Q: What does GGA-PBEsol give for Nb₂Mo₅W₅ [P2/c, no. 13] (+0.5% biaxial strain in the (001) plane)?
A: The near-Fermi-level density of states (DOS, window half-width ≈ 0.4 eV) is 0.498 states/eV per atom, the energy relative to the unstrained structure is 1.287 meV/atom and the mean biaxial stress (tension positive) is 2.654 GPa.

Q: What does mTASK give for C6H12AgN2O8 [P-1] (at 2 GPa) (remark: doubtful: the average over energy may be far from the value at the Fermi level itself, and can even change the other way)?
A: The near-Fermi-level density of states (DOS, window half-width ≈ 0.4 eV) is 0.097 states/eV per atom.

Q: What does HSE06 give for Ni₈B₃C [P422, no. 89] (+1.2% biaxial strain in the (110) plane)?
A: The near-Fermi-level density of states (DOS, window half-width ≈ 0.4 eV) is 0.359 states/eV per atom, the energy relative to the unstrained structure is 3.047 meV/atom and the mean biaxial stress (tension positive) is 4.792 GPa.

Task: estimate the mBEEF result for Pb₂CdSnTe₄ [Cccm, no. 66] (+1.6% uniaxial strain along [100]).
Answer: near-Fermi-level density of states (DOS, window half-width ≈ 0.4 eV) 0.096 states/eV per atom

Q: What does MS0 give for CrV2WN4 [P-6m2] (P-6m2 order with 18% unlike pairs)?
A: The near-Fermi-level density of states (DOS, window half-width ≈ 0.4 eV) is 0.533 states/eV per atom.

Task: estimate the r²SCAN result for Si₅C [Fmmm, no. 69].
Answer: near-Fermi-level density of states (DOS, window half-width ≈ 0.4 eV) 0.125 states/eV per atom

Task: estimate the vdW-DF-cx result for IrWO4 [I41md] (-1.6% uniaxial strain along [100]).
Answer: near-Fermi-level density of states (DOS, window half-width ≈ 0.4 eV) 0.434 states/eV per atom

Task: estimate the LDA result for In₂Al₆As₇Bi [P3m1, no. 156].
Answer: near-Fermi-level density of states (DOS, window half-width ≈ 0.4 eV) 0.148 states/eV per atom

Task: estimate the HISS result for Magnéli phase Ti₉O₁₇.
Answer: near-Fermi-level density of states (DOS, window half-width ≈ 0.4 eV) 0.286 states/eV per atom

Task: estimate the SG4 result for Ba₃CaTa₄Ir₄ [I4mm, no. 107].
Answer: near-Fermi-level density of states (DOS, window half-width ≈ 0.4 eV) 0.842 states/eV per atom

Q: What does GGA-PBEsol give for MoAu4 [C2/m] (+1% biaxial strain in the (010) plane)?
A: The near-Fermi-level density of states (DOS, window half-width ≈ 0.4 eV) is 0.827 states/eV per atom, the maximum site-projected spin moment is 1.385 μB, the energy relative to the unstrained structure is 1.121 meV/atom and the mean biaxial stress (tension positive) is 1.084 GPa.

Q: What does r²SCAN give for Pd₄CoNiIn₆ [I4/mmm, no. 139]?
A: The near-Fermi-level density of states (DOS, window half-width ≈ 0.4 eV) is 0.332 states/eV per atom, the spin polarisation near the Fermi level is -12.69 % and the maximum site-projected spin moment is 1.616 μB.